DFT results

r2SCAN with HSE06 band edges run on cubic MgZn3Se4 [P-43m], point defect As(Se), ordered phase of the alloy (remark: a further charge may be stable; this method missed its lab check) finished: q_min (lowest stable charge state) = -1 e
r2SCAN meta-GGA run on orthorhombic ZrSi2 [Cmcm], free-standing (110) nanofilm (thickness 0.84 nm), 14 atomic layers, symmetric Si termination, as-cut d_12 = 0.37 Å to the subsurface Si layer, T = 300 K, I ∥ [001], atomic-sphere projection finished: fraction of the ballistic conductance carried by layer 7 from the top (Si) = 1.8 %